Calculated properties

formula; space group; system; theory; remark; result
Y₅Si₃; P6₃/mcm; -; r²SCAN; -; mean atomic volume 25 A^3/atom
LaPd₂GeSb; P4/nmm; -; r²SCAN+rVV10; -; "density ρ 8.71 g/cm3; energy relative to competing phases -34 meV atom⁻¹; E_coh 4.96 eV per atom; electronic DOS g(EF) 0.38 per eV per atom"
MgB4; Pnma; (210) surface; HSE06, as a correction to r²SCAN+rVV10; about 1.6 eV less on a face of like energy; "HSE06 ionization potential of the most stable surface 3.85 eV; electron affinity (EA) from the HSE06 hybrid functional 3.18 eV"
Sr₂ReN₃; C2/c; -; r²SCAN; -; net spin moment 0.0 μB/atom